Computed values

We ran r²SCAN on an O atom (bonded to 2 In, 1 Ga and 1 Zn at 1.96 to 2.25 Å) in amorphous In-Ga-Zn oxide (In:Ga:Zn = 2:1:3) (defect-free, quenched sample 3) (remark: such values missed their lab check; a learned potential made the glass) and found that its ¹⁷O quadrupolar coupling constant C_Q is 1.67 MHz and its quadrupolar asymmetry is 0.73.
We ran r²SCAN on an O atom (bonded to 3 In and 1 Zn at 1.97 to 2.17 Å) in amorphous InGaZnO_x (In/Ga/Zn molar ratio 4/1/1) (defect-free quenched configuration #6) (remark: such values missed their lab check; a learned potential made the glass) and found that its ¹⁷O quadrupolar coupling constant C_Q is 2.00 MHz and its quadrupolar asymmetry is 0.18.
When an O atom (bonded to 2 In and 2 Ga at 1.88 to 2.26 Å) in amorphous InGaZnO_x (In/Ga/Zn molar ratio 2/3/1) (defect-free quenched configuration #3) is calculated with r²SCAN (remark: such values missed their lab check; a learned potential made the glass), the ¹⁷O quadrupolar coupling constant C_Q is 3.01 MHz and the quadrupolar asymmetry is 0.64.
We ran r²SCAN on an O atom (bonded to 1 In, 1 Ga and 1 Zn at 1.83 to 2.15 Å) in amorphous InGaZnO_x (In/Ga/Zn molar ratio 3/2/1) (defect-free quenched configuration #3) (remark: such values missed their lab check; a learned potential made the glass) and found that its ¹⁷O quadrupolar coupling constant C_Q is 4.74 MHz and its quadrupolar asymmetry is 0.42.
When an O atom (bonded to 3 In and 1 Ga at 1.86 to 2.43 Å) in amorphous oxide of In and Ga in the atomic ratio 1:1 (defect-free quenched configuration #7) is calculated with HSE06 on r2SCAN geometries (remark: such values missed their lab check; a learned potential made the glass; the sign means little, as η is near 1), the ¹⁷O quadrupolar coupling constant C_Q is -2.71 MHz.
When an O atom (bonded to 2 In, 1 Ga and 1 Zn; 3.27 Å from the defect) at interstitial H (charge -1; as H on metal; nearest metals Zn at 1.7 Å, Ga at 1.9 Å, Zn at 2.4 Å, Ga at 2.5 Å and In at 3.4 Å) in amorphous In-Ga-Zn oxide (In:Ga:Zn = 1:2:1) is calculated with r²SCAN (remark: such values missed their lab check; a learned potential made the glass; usually not the lowest form at this charge; the sign means little, as η is near 1), the ¹⁷O quadrupolar coupling constant C_Q is -2.96 MHz and the quadrupolar asymmetry is 0.96.
When an O atom (bonded to 3 In at 2.05 to 2.09 Å) in amorphous In-Ga oxide (In:Ga = 1:2) (defect-free, quenched sample 4) is calculated with HSE06 on r2SCAN geometries (remark: such values missed their lab check; a learned potential made the glass), the ¹⁷O quadrupolar coupling constant C_Q is 4.50 MHz.
When an O atom (bonded to 1 In and 2 Ga; to 1 In, 2 Ga and 1 Zn without the defect; 3.14 Å from the defect) at an O vacancy (charge 0; the missing O was bonded to 2 In and 2 Ga; nearest metals Ga at 1.8 Å, In at 1.9 Å, Ga at 2.4 Å, In at 2.6 Å and Ga at 3.4 Å) in underdense amorphous InGaZnO4 of density 5.53 g/cm³ is calculated with LAK on r2SCAN geometries (remark: such values missed their lab check; a learned potential made the glass), the ¹⁷O quadrupolar coupling constant C_Q is 4.47 MHz.